## gaseous InH2Br⁻, doublet, anion of: bromodihydridoindium
ωB97X-D3(BJ) results
ZPE correction: 0.302 eV

## amorphous In-Ga-Zn oxide (In:Ga:Zn = 5:1:3), Ga atom (bonded to 4 O; 3.66 Å from the defect) at interstitial H (charge +1; as a hydroxyl; nearest metals Zn at 2.3 Å, In at 2.6 Å, In at 2.7 Å, In at 2.7 Å and Zn at 3.0 Å)
HSE06 on r²SCAN geometries results
remark: such values missed their lab check; a learned potential made the glass
⁷¹Ga quadrupolar coupling constant C_Q: 22.3 MHz

## cubic diamond (carbon), interstitial hydrogen atom next to substitutional boron, charge 0, C1 but nearly Cs symmetry, atom: the defect's H, with 1 C and 1 B as neighbours
DFT-r2SCAN results
highest local vibrational mode (LVM) frequency with only this atom allowed to move: 2726 cm^-1
Einstein wavenumber along the intermediate principal axis (all other atoms fixed): 2046 cm^-1
Einstein wavenumber along the softest principal axis (all other atoms fixed): 679 cm^-1

## gas-phase dissociative ionization e⁻ + SbH2(OEt) → SbH2 + OEt⁺ (rearranged) + 2 e⁻
ωB97M-V//ωB97X-D3(BJ) results
remark: not checked against measurements
minimum energy thermochemically required for the reaction at 0 K: 8.93 eV

## zinc oxide, hafnium at the zinc position, defects of charge +2 at 1×10²⁰ cm⁻³, no scattering by free electrons or holes, mean over crystal directions
r²SCAN + T-matrix and Boltzmann transport results
remark: this method missed its lab check on dopants that give free carriers; the defect's scattering is probably a little low; the change in the bonds probably reaches beyond the atoms calculated
lattice thermal conductivity at 300 K with defect scattering from force-constant changes only: 30.6 W m⁻¹ K⁻¹

## rutile (titanium dioxide), nitrogen at the oxygen position
r²SCAN with HSE06 band edges results
remark: this method missed its lab check on levels
ZPL position for electron capture by a center of charge 0: 2.13 eV
lattice reorganization energy λ (e⁻ capture, initial q = 0): 1.07 eV
⟨ħω⟩ (e⁻ capture, initial q = 0): 61 meV
lower bound on the electron–phonon coupling strength (Huang–Rhys S) for electron capture at defect charge 0: 17.7
classical barrier for nonradiative electron capture in the 0 charge state: 0.26 eV
emission bandwidth at 300 K for electron capture by a center of charge 0: 0.66 eV

## a-In–Ga–Zn–O with cation ratio In:Ga:Zn = 1:2:1, O atom (bonded to 2 In and 2 Ga; to 2 In and 1 Ga without the defect; 2.62 Å from the defect) at an O vacancy holding one H (charge -1; as H on metal; the missing O was bonded to 2 In and 1 Ga; nearest metals Ga at 1.6 Å, In at 1.9 Å, In at 2.3 Å, In at 3.2 Å and Zn at 3.3 Å)
HSE06 on r²SCAN geometries results
remark: such values missed their lab check; a learned potential made the glass; metals trap two of the electrons, and in HSE06 such forms are almost never as stable as charge +1
C_Q (e²qQ/h) of ¹⁷O: -3.85 MHz

## 2L MoS2 (3R, AbA/BcB), atomic planes listed from the bottom, A/B/C for anions and a/b/c for cations
r²SCAN+rVV10 results
d_int (distance between the layers' facing atomic planes): 3.111 Å
electrostatic potential jump from the vacuum below to the vacuum above: -54.0 mV
interlayer shear mode of rigid layers: 21.1 cm^-1
rigid-layer breathing mode frequency: 35.9 cm^-1
valence-band splitting Δv(K) between the two highest bands: 58 meV

## amorphous form of InGaZnO4, O atom (bonded to 2 In and 1 Zn; 3.52 Å from the defect) at an O vacancy holding one H (charge -1; as H on metal; the missing O was bonded to 3 In and 1 Zn; nearest metals Zn at 1.5 Å, Zn at 1.7 Å, Zn at 1.8 Å, Zn at 2.4 Å and Zn at 3.2 Å)
DFT-r2SCAN results
remark: not checked against measurements; a learned potential made the glass; metals trap two of the electrons, and in HSE06 such forms are almost never as stable as charge +1; includes a lasting rearrangement of the glass; without the cell's charged background, about 0.2 eV higher per unit of positive charge; with the core hole its sign may differ
initial-state O 1s core-level binding energy shift relative to the O average in the defect-free film: -0.46 eV
O 1s binding energy shift in the initial-state approximation, relative to the same atom without the defect: 0.16 eV

## polar o-phase (Pca21) Hf0.5Zr0.5O2 (111) film with 4 layers of metal ions and vacuum on both sides, polar direction c, Hf/Zr/Hf/Zr plane sequence, per 45 Å² cell the positive face gains 1 F⁻ and the negative face has as many O replaced with F
r²SCAN+rVV10 results
remark: the same calculation in HSE06 missed its lab check; the k-mesh can miss a band edge
ionisation energy from the bulk band edge (polarisation's positive face): 7.63 eV
E_vac − E_VBM(bulk) at the negative polar surface: 7.25 eV

## AlSb [F-43m], Te on Sb's site, charge +1
DFT-HSE06 results
Te–Al distance to the 4 nearest Al neighbors: 2.76 Å
harmonic tellurium–aluminum stretch constant for the 4 closest aluminum atoms: 2.8 eV/Å²

## clean GaN(000-1)-2×2 with Ga adatoms, reaction InCH3(g) → InCH3* (adsorption of a growth species), 1.05 nm² cell
HSE06-D3(BJ)//r²SCAN+rVV10 results
remark: not checked against measurements; a bond of the slab itself opens
energy change on adsorption ΔE: -3.10 eV

## AlN (wurtzite), Mg content 16.7% and Zr content 16.7% of cation sites, (0001) film, εxx = εyy = -1%, single SQS cell (Al32Mg8Zr8N48), single ferroelectric domain
DFT-r2SCAN results
remark: not checked against measurements
stiffness tensor element c11: 315 GPa
stiffness tensor element c12: 145 GPa
stiffness tensor element c13: 120 GPa
stiffness tensor element c33: 259 GPa
stiffness tensor element c44: 92 GPa

## 4H-SiC(0001) surface whose top silicon atoms each carry one chemisorbed OH, C atom (in C5H9N2, which has no bond to the surface; bonded to H, C and N; one of 2 alike) of reacted 1,3-dimethylimidazol-2-ylidene (turned into C5H9N2 (with H from the slab, with no bond to the surface)), coverage = 1.02/nm2
PBEsol ΔSCF on r²SCAN+rVV10 geometries results
remark: not checked against measurements; an idealized termination; other products may be lower
core-level C 1s binding-energy shift (relative to C bonded to H, C and N in gaseous IMe): 1.46 eV

## the gas-phase dissociation ScMe2(OH)⁺ → ScMe2 + OH⁺
ωB97M-V//ωB97X-D3(BJ) results
remark: not checked against measurements
0 K dissociation energy: 10.34 eV

## Mo(110) (clean surface), butanal adsorbed, A = 1.12 nm², P = 10 Pa
transition-state theory on rev-vdW-DF2//r²SCAN+rVV10 results
remark: this method missed its lab check on desorption
log10(θ) at adsorption-desorption equilibrium for the intact molecule, 250 °C, reactions ignored: 0.0

## the gas-phase dissociation SnH2I2 → SnH2I + I
PBE0-D3(BJ)//ωB97X-D3(BJ) results
remark: not checked against measurements
BDE at 0 K: 2.65 eV

## the gas-phase reaction Ti(MeCp)(NEtMe)3 → Ti(MeCp)(NEtMe)2 + NEtMe
r²SCAN-D4//PBE0-D3(BJ) results
remark: not checked against measurements
bond-breaking enthalpy at 298 K: 272.2 kJ mol⁻¹

## Sc-Ta co-doped m-Hf0.5Zr0.5O2 (P21/c), 12.5 cat% Sc and 12.5 cat% Ta, fully relaxed, single Hf12Zr12Sc4Ta4O64 SQS
DFT-HSE06 results
remark: not checked against measurements
pseudocubic lattice parameter, shortest axis: 5.110 Å
intermediate pseudo-cubic cell parameter: 5.159 Å
largest pseudocubic lattice parameter: 5.288 Å

## Ge substituting for one Ni atom 1.7 Å beneath the (100) surface of ferromagnetic Ni
rev-vdW-DF2 results
remark: this method missed its lab check on pure metals
E_sub (Ge from Ge(s), Ni to FM Ni(s)): -0.80 eV
seg. energy (ref. like site at depth 5.2 Å, negative favors this site): 0.09 eV

## an interstitial O2 molecule in amorphous In-Ga oxide (In:Ga = 3:1), at a site beside a void where it rests at charge 0 as a triplet O2 molecule, with O bonded to no metal, and O bonded to no metal, Fermi level at the conduction band minimum, against O2 gas
DD-PBE0 results
remark: a learned potential made the glass; not checked against measurements, and a related check on crystals missed; without dispersion; one site in one model
formation energy in charge state 0: 1.40 eV
formation energy in charge state -1: 0.69 eV
formation energy in charge state -2: 0.08 eV

## scission of the Si–N bond in a corner Si(OH)-NH moiety of the Si4(NH)6 cage, a molecular model of silicon nitride with H substituents at the remaining corners, by HF in an aqueous medium, associative pathway, 3 additional explicit waters, etchant concentration 1 mol/L
B3LYP-D4/C-PCM results
remark: this method missed its lab check; ωB97M-V's Si-N barriers are far below those from measured etch rates
free energy rise between the two structures that determine the ωB97M-V barrier (25 °C): 27.6 kJ mol⁻¹

## isolated neutral N–La diatomic system, lowest unrestricted SCF solution located
scalar-relativistic r²SCAN results
⟨S²⟩ value at R = 0.2 Å: 2.00
⟨S²⟩ value at R = 0.25 Å: 2.00
⟨S²⟩ value at R = 0.3 Å: 2.00
⟨S²⟩ value at R = 0.35 Å: 2.00
⟨S²⟩ value at R = 0.4 Å: 2.01
⟨S²⟩ value at R = 0.45 Å: 1.02

## a parallel bilayer of InSe sliding from AbbA BccB to AbbA CaaC stacking, at +4% biaxial strain, sites lettered from the bottom, anions in capitals
DFT (LDA) results
remark: not checked against measurements
shear domain wall energy γDW from the Frenkel-Kontorova model: 0.772 eV/nm
FK-model line energy of a tensile stacking boundary: 1.219 eV/nm
width of a tensile domain wall in the Frenkel–Kontorova model: 4.38 nm

## surface reaction Al(CH3)2Cl2* + TiCl3* → Ti(CH3)Cl3* + Al(CH3)Cl2* on the Al-terminated γ-TiAl(110) surface
r²SCAN+rVV10//rev-vdW-DF2 results
remark: this method puts whole depositions too far uphill; the energy of spin polarization is rev-vdW-DF2's; the slab's lower magnetic state isn't used
reaction energy relative to isolated adsorbed species, without coadsorbate interactions: -0.81 eV

## Cu(111) (clean surface), inhibitor layer of methoxytrimethylsilane (bound by SiMe3(OMe) → SiC4H11O* + ½ H2), lateral cell area: 1.48 nm²
rev-vdW-DF2//r²SCAN+rVV10 results
remark: r2SCAN+rVV10 missed its lab check on layers' densities and losses; this layer may not form
reaction energy per newly adsorbed molecule as the surface density rises from 0 to 0.7 molecules/nm²: 0.27 eV
reaction energy per newly adsorbed molecule as the surface density rises from 0.7 to 1.3 molecules/nm²: 0.15 eV
reaction energy per newly adsorbed molecule as the surface density rises from 1.3 to 2 molecules/nm²: 0.22 eV

## gaseous GaMe2(OSiH3), name: dimethyl(siloxo)gallium
ωB97M-V//ωB97X-D3(BJ) results
ΔE for cation relaxation from the neutral equilibrium structure: -0.74 eV

## bare Co(0001), bis(cyclopentadienyl)cobalt adsorbed on a full inhibitor layer of aniline (bound by aniline → C6H6N* + ½ H2; 2.0 per nm²), less one molecule per cell,, 1.47 nm² cell, gas at 10 Pa
transition-state theory on r²SCAN+rVV10 results
remark: not checked against measurements; with estimated vibrations
log10(θ) at adsorption-desorption equilibrium for the intact molecule, 250 °C, reactions ignored: -3.5

## bare W(110) slab, surface W atom (bonded to H and 10 W, and to C and Ga of the adsorbate; level with the adsorbate-free surface's top heavy atom) beside reacted GaEt3 (split into C4H10Ga (on W) and C2H5 (on W)), coverage = 0.88/nm2
r²SCAN+rVV10 results
remark: other products may be lower
W–H bond length: 2.07 Å
shortest W–W bond: 2.69 Å
largest bond length d(W–W): 3.20 Å
d(W–C_ads): 2.31 Å
d(W–Ga_ads): 3.01 Å

## bixbyite In2O3 [Ia-3], Ge on In's site, S6-symmetric In site, charge +1, no free-carrier scattering, 1e20 defects/cm³
PBEsol (partly with r²SCAN force constants) + T-matrix and Boltzmann transport results
remark: the same calculation in r2SCAN missed its lab check on dopants that give free carriers; the defect's scattering is probably a little low
lattice thermal conductivity at 300 K with defect scattering from force-constant changes only: 12.4 W m⁻¹ K⁻¹

## Rh/Rh(111), single adatom at a B-type step with alternating Rh and Zn edge atoms
r²SCAN+rVV10 results
remark: this method missed its lab check on metal adatoms; the adatom is metastable, as it's lower once it enters or rearranges the surface; the slab's magnetism may be an artefact; the added element's arrangement is assumed
step-foot adsorption energy, E_ads = E(slab+atom) − E(slab) − E(atom): -5.024 eV

## the reaction HI* → H* + I* on Si-terminated TiSi(210) (axes b < c < a)
harmonic transition-state theory on RPBE//rev-vdW-DF2 results
remark: the saddle is mainly another motion than the bond's breaking
lg(k_fwd/s⁻¹) at 200 °C: 11.9
lg(k_fwd/s⁻¹) at 300 °C: 12.1
lg(k_fwd/s⁻¹) at 400 °C: 12.3
log₁₀(k_−1/s⁻¹), reverse step, per site with θ = 1 for each reacting adsorbate, T = 300 °C: 4.4
log10 of the reactive sticking coefficient at 300 °C: -1.5